Ag7Mg (space group P-6m2) was studied in DFT (PBEsol), where its density of states within about 0.2 eV of the Fermi level equals 0.315 states/eV per atom.

TlGaAs2 (space group P4/mmm) (using the TlInAs2 cell parameters) was studied in r2SCAN meta-GGA, where its density of states within about 0.2 eV of the Fermi level equals 0.386 states/eV per atom and its mean Fermi velocity equals 8.928 10⁵ m/s.